Within PBEsol on HSE06 geometries, the N_Ge defect in diamond-cubic Ge [Fd-3m, #227] (at the measured lattice, charge 0, spin 1/2, about C3v symmetry, nucleus: Ge with 4 Ge at 2.45 to 2.48 Å, 4.21 Å from the atom with the most spin, mean of 6 alike) (remark: probably depends on the cell's size; sensitive to the k-mesh; rough, as it's sensitive to the k-mesh; the isotropic part lacks core polarization) is found to have an isotropic ⁷³Ge hyperfine coupling a of -13.8 MHz and an axial ⁷³Ge hyperfine coupling b (A∥ = a + 2b) of -0.47 MHz. The B_i defect in zinc-blende Si0.5Ge0.5 (an ordered alloy, charge 0, spin 1/2, about Cs symmetry, nucleus: Ge with 4 Si at 2.41 to 2.47 Å, 3.47 Å from the atom with the most spin) was studied in PBEsol on HSE06 geometries (remark: this charge is never the stable one; the isotropic part lacks core polarization), where its isotropic ⁷³Ge hyperfine coupling a equals -20.1 MHz and its axial ⁷³Ge hyperfine coupling b (A∥ = a + 2b) equals 0.26 MHz. Within r²SCAN on HSE06 geometries, the H_i–Ge_Si pair in α-quartz SiO2 (charge 0, spin 1/2, about C1 symmetry, nucleus: Ge with 3 O at 1.74 to 1.80 Å, part of the defect and with the most spin) (remark: this charge is never the stable one; the isotropic part lacks core polarization) is found to have an isotropic ⁷³Ge hyperfine coupling a of -719 MHz and an axial ⁷³Ge hyperfine coupling b (A∥ = a + 2b) of -20.9 MHz. A vacancy of Ge in rutile GeO2 [P42/mnm] (charge -2, spin 1, about Ci symmetry, nucleus: Ge with 6 O at 1.85 to 1.90 Å, 1.9 Å from the atom with the most spin, mean of 2 alike) was studied in PBEsol on HSE06 geometries (remark: the isotropic part lacks core polarization), where its isotropic ⁷³Ge hyperfine coupling a equals 5.60 MHz and its axial ⁷³Ge hyperfine coupling b (A∥ = a + 2b) equals -0.08 MHz. The N_O–Ge_In pair in bixbyite In2O3 (charge +3, spin 1/2, on the In site with 6 O at a mean 2.19 Å, about C1 symmetry, nucleus: Ge with 4 O at 1.84 to 1.93 Å and 1 N at 1.87 Å, part of the defect, 1.87 Å from the atom with the most spin) was studied in DFT-HSE06 (remark: the isotropic part lacks core polarization), where its isotropic ⁷³Ge hyperfine coupling a equals 20.9 MHz and its axial ⁷³Ge hyperfine coupling b (A∥ = a + 2b) equals 0.53 MHz.